According to LDA, Bi substituting for Te (site 2 of 3) in Mg4STe3 in P3m1 (1 in 12) (remark: doubtful: the moment doesn't fit the electron count, so bands are partly filled on this k-mesh) has a total spin magnetic moment of the cell of 0.556 μB and a largest atomic spin magnetic moment of 0.233 μB. According to GGA-PBE, a neutral vacant Cs site (Va<sub>Cs</sub>) in Cs<sub>2</sub>SbCl<sub>6</sub> in I4<sub>1</sub>/amd, no. 141 (36-atom cell) (remark: doubtful) has a total spin magnetic moment of the cell of 0.238 μB and a largest atomic spin magnetic moment of 0.031 μB. At the GGA-PBE level, a Br atom occupying a S lattice site (Br<sub>S</sub>) (site 1 of 2) in a sheet of Hf<sub>3</sub>S<sub>4</sub>Se<sub>2</sub> (8.33% Br) (remark: doubtful) shows a total spin magnetic moment of the cell of 0.015 μB and a largest atomic spin magnetic moment of 0.001 μB. At the PBEsol0 level, a Ge atom occupying an Al lattice site (Ge<sub>Al</sub>) in ordered In<sub>0.5</sub>Al<sub>0.25</sub>Ga<sub>0.25</sub>Te in P3m1, no. 156 (1 in 4) (remark: doubtful) shows a total spin magnetic moment of the cell of 0.500 μB and a largest atomic spin magnetic moment of 0.090 μB. According to GGA-PBE, Ti substituting for V in MnVO4 in Cmmm (25% Ti) has a total spin magnetic moment of the cell of 14.13 μB and a largest atomic spin magnetic moment of 2.718 μB. According to WC, a neutral vacant Ge site (Va<sub>Ge</sub>) (site 1 of 2) in ordered Si<sub>0.25</sub>Ge<sub>0.75</sub>O<sub>2</sub> in Immm, no. 71 (36-atom cell) (remark: doubtful: the moment doesn't fit the electron count, so bands are partly filled on this k-mesh) has a total spin magnetic moment of the cell of 3.507 μB and a largest atomic spin magnetic moment of 0.586 μB. At the AM05 level, a neutral Br vacancy in NaLiClBr in R3m (28-atom cell) shows a total spin magnetic moment of the cell of 1.001 μB and a largest atomic spin magnetic moment of 0.020 μB. At the LDA level, Ag substituting for Si in TiSiO4 in P321 (1 in 6) shows a total spin magnetic moment of the cell of 3 μB and a largest atomic spin magnetic moment of 0.782 μB. At the r²SCAN level, a S atom occupying an I lattice site (S<sub>I</sub>) (4-fold site) in cesium iodide (CsI<sub>3</sub>) in Pnma, no. 62 (1 in 24) shows a total spin magnetic moment of the cell of 1 μB and a largest atomic spin magnetic moment of 0.281 μB. According to PBE0, a Ti atom occupying a Sb lattice site (Ti<sub>Sb</sub>) in tetradymite-type Sb<sub>2</sub>SeTe<sub>2</sub> in R-3m, no. 166 (7.14% Ti) has a total spin magnetic moment of the cell of 1 μB and a largest atomic spin magnetic moment of 0.038 μB. According to r²SCAN, a Cd atom occupying an Al lattice site (Cd<sub>Al</sub>) (site 3 of 4) in kyanite (Al<sub>2</sub>SiO<sub>5</sub>) (1 in 8) has a total spin magnetic moment of the cell of 1 μB and a largest atomic spin magnetic moment of 0.234 μB. According to GGA-PBE, a neutral vacant As site (Va<sub>As</sub>) (site 1 of 3) in ordered Ga<sub>0.6</sub>Al<sub>0.4</sub>As in Cm, no. 8 (30-atom cell) (remark: doubtful: the moment doesn't fit the electron count, so bands are partly filled on this k-mesh) has a total spin magnetic moment of the cell of 0.556 μB and a largest atomic spin magnetic moment of 0.053 μB. At the GGA-PBE level, a neutral vacant Ga site (Va<sub>Ga</sub>) (site 1 of 2) in gallium scandium nitride (Ga<sub>2</sub>ScN<sub>3</sub>) in P6<sub>3</sub>mc, no. 186 (48-atom cell) shows a total spin magnetic moment of the cell of 3 μB and a largest atomic spin magnetic moment of 0.569 μB. At the PBE+D3(BJ) level, Cl substituting for S (site 2 of 4) in HfZrS4 in P-3m1 (1 in 24) (remark: doubtful) shows a total spin magnetic moment of the cell of 0.462 μB and a largest atomic spin magnetic moment of 0.080 μB. At the r²SCAN level, a neutral vacant Al site (Va<sub>Al</sub>) (5-fold site) in aluminum oxide (Al<sub>2</sub>O<sub>3</sub>) in R3m, no. 160 (35-atom cell) shows a total spin magnetic moment of the cell of 3 μB and a largest atomic spin magnetic moment of 0.513 μB. According to GGA-PBEsol, Fe substituting for Mn in NaMnSb in P4/nmm (1 in 8) has a total spin magnetic moment of the cell of 0.982 μB and a largest atomic spin magnetic moment of 3.545 μB.